First-principles data

| Crystal | Space group | System | Theory | Result |
|---|---|---|---|---|
| FeCo4Ni3 | P-4m2 | - | DFT-PBE | theoretical density 8.842 g/cm3; avg. NN distance rNN 2.480 Å; lattice parameter along the a axis 3.546 Å; unit cell dimension c 6.986 Å; mean Fe-site bond distance (CN = 12) 2.505 Å |
| ScInO3 | R32, no. 155 | -4.5% (0001) biaxial strain | DFT-PBEsol | mean atomic volume 11.7 A^3/atom |